Simulation summary

We ran DFT-PBE on the lead aluminum hafnium oxide PbAl2HfO6 in Imm2, No. 44 (-3% (010) biaxial strain) (remark: doubtful) and found that its strain energy is 18.87 meV/atom.
We ran DFT-r2SCAN on RbWO3 in Pm-3m and found that its volume is 12 Å³/atom.
When AuAsO2 in R-3m, No. 166 is calculated with MACE-MPA-0 (machine-learned potential) (remark: without LO-TO splitting), the ω_max(Γ) is 480 cm^-1.
We ran PET-OMat-S (machine-learned potential) on a nanosheet of tin selenide SnSe2 (in-plane uniaxial ε = +2.4%, ⊥ shortest lattice translation, other dimensions kept constant) and found that its strain energy is 4.218 meV/atom and its in-plane uniaxial stress (+ tensile, − compressive) is 1.264 N/m.